crystal  symmetry  system  method  remark  result  experiment
Sr4Au3Bi intermetallic  I4/mmm  -  r2SCAN  -  a 5.540 Å; lattice constant c 15.46 Å  -
Sr8Ca intermetallic  I4/mmm  -  BEEF-vdW  doubtful: it includes the strain energy of another functional's geometry  formation enthalpy 0.00 eV atom⁻¹  -
Cs3NaS2  P-4m2  -  HSE06  -  a 5.579 Å; lattice constant c 7.863 Å; density 3.296 g/cm^3; average nearest-neighbor distance 3.387 Å; average nearest-neighbor distance around Na (CN = 4) 3.333 Å  -
Zr2CuZn6 intermetallic  P-3m1  (0001) surface, 11.0 Å slab  HSE06  -  calculated band gap 0.00 eV  -
Cr12Ga2Sn  I4/m  -  OFR2  -  DOS near EF (about ±0.4 eV) 0.668 states/eV per atom  -
AcFBrI  -  neutral iodine antisite on the bromine site (IBr) in a sheet, periodic cell with 36 atoms  HISS  doubtful  ionization potential 7.75 eV  -
W4Ag intermetallic  I4/m  magnesium atom occupying a silver lattice site (MgAg), 1 out of 5  SCAN  doubtful: it includes the strain energy of another functional's geometry  substitution energy E_sub -1.12 eV  -
hafnium tin platinum sulfide (HfSn2PtS8)  P3m1  selenium atom occupying a sulfur lattice site (SeS) (site 6 of 8), 1 out of 24  PET-OMat-S (machine-learned potential)  doubtful: it includes the strain energy of another functional's geometry  substitution energy E_sub 0.14 eV  -
Ti2Cu3Al3 intermetallic  Pmmm  indium atom occupying an aluminum lattice site (InAl) (site 2 of 3), 1 out of 12  PBEsol  -  substitution energy E_sub 0.60 eV  -
MgPb3S2Se2  R-3m  (10-10) surface, 5.9 Å slab  AM05  -  ionization potential 4.66 eV  -
Ni5Co6  C2/m  -  EAM (force field)  -  ΘD (elastic) 428.9 K  -
La3CoAl3Sn2  P31m  -  LDA  -  DOS near EF (about ±0.4 eV) 0.557 states/eV per atom  -
Pd  R-3m  -  r2SCAN  -  DOS near EF (about ±0.2 eV) 2.183 states/eV per atom; average Fermi velocity 2.376 10⁵ m/s  -
Rb6Zn3PTe5  P-1  closely spaced impurity pair  r2SCAN+D3(BJ)  doubtful: it includes the strain energy of another functional's geometry  pair binding energy (negative = bound) -0.381 eV  -
In  P63/m  (10-10) surface, 10.1 Å slab  PET-OMat-S (machine-learned potential)  -  specific surface energy 0.31 J m-2  In (I4/mmm): mean surface energy = 0.6 J/m²
potassium calcium arsenide (KCaAs)  P4/nmm  (100) surface, 5.1 Å slab  r2SCAN  -  specific surface energy 0.45 J m-2  -